Simulation summary

BaSCl [C2/m] / r2SCAN meta-GGA (remark: doubtful) / hole mass (harmonic mean over directions): 3.594 m_e
LuSiO [R-3m] / r2SCAN meta-GGA / hole mass (harmonic mean over directions): 0.614 m_e
Mg₃Hg₂S₅ (magnesium mercury sulfide) [I-4m2] / r2SCAN meta-GGA / hole mass (harmonic mean over directions): 0.603 m_e / shear modulus (Hill average): 18.19 GPa / Young's modulus (Hill average): 49.54 GPa / elastic constant C11: 90.90 GPa / elastic constant C12: 36.72 GPa
Mg₄Zn₂S₃Te₃ [P3m1], external pressure of 3 GPa / r2SCAN meta-GGA / hole mass (harmonic mean over directions): 0.351 m_e
C₆H₁₃ClN₂ [Cmc2₁], external pressure of 3 GPa / rVV10 (remark: doubtful: two programs disagree under rVV10) / hole mass (harmonic mean over directions): 4.990 m_e
K₂LiAg₃V₂O₈ [P-4], (001)-plane biaxial strain: +1% / DFT (PBEsol) / hole mass (harmonic mean over directions): 1.502 m_e / energy relative to the unstrained cell: 0.492 meV/atom / mean in-plane stress, positive in tension: 0.553 GPa
In2O3 [C2/m] / SCAN+rVV10 / hole mass (harmonic mean over directions): 1.211 m_e
C₆H₃F₃ [C2/c], external pressure of 6 GPa / HSE06+D3(BJ) (remark: doubtful) / hole mass (harmonic mean over directions): 3.098 m_e
Na₂ZrTeO₆ [R-3] / DFT (PBEsol) / hole mass (harmonic mean over directions): 2.909 m_e / elastic constant C11: 258.2 GPa / elastic constant C12: 74.89 GPa / elastic constant C13: 84.40 GPa / elastic constant C33: 227.5 GPa
cubic cesium lead chloride [Pm-3m], (001)-plane biaxial strain: -3% / SCAN / hole mass (harmonic mean over directions): 0.171 m_e / energy relative to the unstrained cell: 15.84 meV/atom / mean in-plane stress, positive in tension: -2.322 GPa
α-nitrogen [Pa-3] / HSE06+D3(BJ) (remark: doubtful) / hole mass (harmonic mean over directions): 8.546 m_e
lithium scandate (LiScO₂) [R-3m] / mTASK / hole mass (harmonic mean over directions): 1.230 m_e